Calculated properties

binary-encounter-Bethe (BEB) theory on G0W0 levels//ωB97X-D3(BJ) gives gaseous Ti(GeH3)Cl3 (name: trichloro(germyl)titanium) (remark: not checked against measurements) a peak total electron-impact ionization cross section of 18.3 Å² and an electron energy at the peak of the ionization cross section of 67 eV.
binary-encounter-Bethe (BEB) theory on G0W0 levels//ωB97X-D3(BJ) gives gaseous HfF4(PMe3) (name: tetrafluoro(trimethylphosphine)hafnium) (remark: not checked against measurements) a peak total electron-impact ionization cross section of 20.6 Å² and an electron energy at the peak of the ionization cross section of 88 eV.
binary-encounter-Bethe (BEB) theory on G0W0 levels//ωB97X-D3(BJ) gives gaseous Re(NMe2) (name: (dimethylamido)rhenium) (remark: not checked against measurements) a peak total electron-impact ionization cross section of 16.4 Å² and an electron energy at the peak of the ionization cross section of 65 eV.
binary-encounter-Bethe (BEB) theory on G0W0 levels//ωB97X-D3(BJ) predicts that gaseous Rh(OMe) (name: methoxorhodium) (remark: not checked against measurements) has a peak total electron-impact ionization cross section of 13.1 Å² and an electron energy at the peak of the ionization cross section of 75 eV.
binary-encounter-Bethe (BEB) theory on Hartree-Fock orbitals with an ωB97M-V threshold gives gaseous AlH2(NEtMe) (name: (ethylmethylamido)dihydridoaluminium) (remark: this method missed its lab check) a peak total electron-impact ionization cross section of 14.1 Å².
binary-encounter-Bethe (BEB) theory on G0W0 levels//ωB97X-D3(BJ) predicts that gaseous TaCl4(O2CH) (name: tetrachloro(formato)tantalum) (remark: not checked against measurements) has a peak total electron-impact ionization cross section of 22.2 Å² and an electron energy at the peak of the ionization cross section of 76 eV.
binary-encounter-Bethe (BEB) theory on G0W0 levels//ωB97X-D3(BJ) gives gaseous ScCp (name: (cyclopentadienyl)scandium) (remark: not checked against measurements) a peak total electron-impact ionization cross section of 17.3 Å² and an electron energy at the peak of the ionization cross section of 64 eV.
binary-encounter-Bethe (BEB) theory on Hartree-Fock orbitals with an ωB97M-V threshold gives gaseous Mg(OAc) (name: (acetato)magnesium) (remark: this method missed its lab check) a peak total electron-impact ionization cross section of 9.45 Å².
binary-encounter-Bethe (BEB) theory on Hartree-Fock orbitals with an ωB97M-V threshold gives gaseous AlMe2(PH3) (name: dimethyl(phosphine)aluminium) (remark: this method missed its lab check) a peak total electron-impact ionization cross section of 14.9 Å².
binary-encounter-Bethe (BEB) theory on G0W0 levels//ωB97X-D3(BJ) gives gaseous Zr(iPr)Cl3 (name: trichloro(isopropyl)zirconium) (remark: not checked against measurements) a peak total electron-impact ionization cross section of 23.4 Å² and an electron energy at the peak of the ionization cross section of 70 eV.
binary-encounter-Bethe (BEB) theory on Hartree-Fock orbitals with an ωB97M-V threshold predicts that gaseous SBr (name: sulfur monobromide) (remark: this method missed its lab check) has a peak total electron-impact ionization cross section of 7.41 Å².
binary-encounter-Bethe (BEB) theory on Hartree-Fock orbitals with an ωB97M-V threshold predicts that gaseous CI2 (name: diiodomethylene) (remark: this method missed its lab check) has a peak total electron-impact ionization cross section of 12.2 Å².
binary-encounter-Bethe (BEB) theory on G0W0 levels//ωB97X-D3(BJ) gives gaseous SiH3(hmds) (name: (bis(trimethylsilyl)amino)silane) (remark: this method missed its lab check) a peak total electron-impact ionization cross section of 32.6 Å².
binary-encounter-Bethe (BEB) theory on G0W0 levels//ωB97X-D3(BJ) gives gaseous LaCl3(thf) (name: trichloro(tetrahydrofuran)lanthanum) (remark: not checked against measurements) a peak total electron-impact ionization cross section of 27.9 Å² and an electron energy at the peak of the ionization cross section of 71 eV.
binary-encounter-Bethe (BEB) theory on G0W0 levels//ωB97X-D3(BJ) predicts that gaseous Zn(iPr)2 (name: diisopropylzinc) (remark: this method missed its lab check) has a peak total electron-impact ionization cross section of 21.3 Å².
binary-encounter-Bethe (BEB) theory on G0W0 levels//ωB97X-D3(BJ) predicts that gaseous SbFCl (name: chlorofluoroantimony) (remark: this method missed its lab check) has a peak total electron-impact ionization cross section of 8.73 Å².
binary-encounter-Bethe (BEB) theory on Hartree-Fock orbitals with an ωB97M-V threshold gives gaseous Zr(NHtBu)(OMe)3 (name: (tert-butylamido)trimethoxozirconium) (remark: not checked against measurements) a peak total electron-impact ionization cross section of 29.5 Å² and an electron energy at the peak of the ionization cross section of 82 eV.
binary-encounter-Bethe (BEB) theory on Hartree-Fock orbitals with an ωB97M-V threshold predicts that gaseous As(SMe)3 (name: tris(methanethiolato)arsine) (remark: this method missed its lab check) has a peak total electron-impact ionization cross section of 23.5 Å².
binary-encounter-Bethe (BEB) theory on G0W0 levels//ωB97X-D3(BJ) gives gaseous WO2(OH)(OtBu) (name: (tert-butoxo)(hydroxo)dioxotungsten) (remark: not checked against measurements) a peak total electron-impact ionization cross section of 22.2 Å² and an electron energy at the peak of the ionization cross section of 84 eV.
binary-encounter-Bethe (BEB) theory on G0W0 levels//ωB97X-D3(BJ) predicts that gaseous PH2F (name: fluorophosphine) (remark: this method missed its lab check) has a peak total electron-impact ionization cross section of 5.13 Å².
binary-encounter-Bethe (BEB) theory on Hartree-Fock orbitals with an ωB97M-V threshold predicts that gaseous In(OiPr) (name: isopropoxoindium) (remark: this method missed its lab check) has a peak total electron-impact ionization cross section of 13.7 Å².
binary-encounter-Bethe (BEB) theory on Hartree-Fock orbitals with an ωB97M-V threshold predicts that gaseous Mg(NH2)(NHtBu) (name: amido(tert-butylamido)magnesium) (remark: this method missed its lab check) has a peak total electron-impact ionization cross section of 18.5 Å².
binary-encounter-Bethe (BEB) theory on Hartree-Fock orbitals with an ωB97M-V threshold predicts that gaseous BMe2(OH) (name: hydroxydimethylborane) (remark: this method missed its lab check) has a peak total electron-impact ionization cross section of 9.22 Å².
binary-encounter-Bethe (BEB) theory on G0W0 levels//ωB97X-D3(BJ) predicts that gaseous P(SiH3)3 (name: tris(silyl)phosphine) (remark: this method missed its lab check) has a peak total electron-impact ionization cross section of 18.1 Å².
binary-encounter-Bethe (BEB) theory on Hartree-Fock orbitals with an ωB97M-V threshold gives gaseous AlCl(NHtBu) (name: (tert-butylamido)chloroaluminium) (remark: this method missed its lab check) a peak total electron-impact ionization cross section of 18.6 Å².
binary-encounter-Bethe (BEB) theory on G0W0 levels//ωB97X-D3(BJ) gives gaseous Rh(O)H2 (name: dihydridooxorhodium) (remark: not checked against measurements) a peak total electron-impact ionization cross section of 8.31 Å² and an electron energy at the peak of the ionization cross section of 82 eV.
binary-encounter-Bethe (BEB) theory on G0W0 levels//ωB97X-D3(BJ) predicts that gaseous RuH (name: ruthenium monohydride) (remark: not checked against measurements) has a peak total electron-impact ionization cross section of 8.12 Å² and an electron energy at the peak of the ionization cross section of 64 eV.
binary-encounter-Bethe (BEB) theory on Hartree-Fock orbitals with an ωB97M-V threshold gives gaseous BCpMe2 (name: (cyclopentadienyl)dimethylborane) (remark: this method missed its lab check) a peak total electron-impact ionization cross section of 18.6 Å².
binary-encounter-Bethe (BEB) theory on G0W0 levels//ωB97X-D3(BJ) predicts that gaseous LaCl2(NMe2) (name: dichloro(dimethylamido)lanthanum) (remark: not checked against measurements) has a peak total electron-impact ionization cross section of 21.5 Å² and an electron energy at the peak of the ionization cross section of 68 eV.
binary-encounter-Bethe (BEB) theory on G0W0 levels//ωB97X-D3(BJ) predicts that gaseous H2 (name: hydrogen) (remark: this method missed its lab check) has a peak total electron-impact ionization cross section of 0.937 Å².
binary-encounter-Bethe (BEB) theory on G0W0 levels//ωB97X-D3(BJ) gives gaseous SnH(NH2)2 (name: diamidohydridotin) (remark: this method missed its lab check) a peak total electron-impact ionization cross section of 10.6 Å².
binary-encounter-Bethe (BEB) theory on G0W0 levels//ωB97X-D3(BJ) gives gaseous Zn(acac)2 (name: bis(acetylacetonato)zinc) (remark: this method missed its lab check) a peak total electron-impact ionization cross section of 33.0 Å².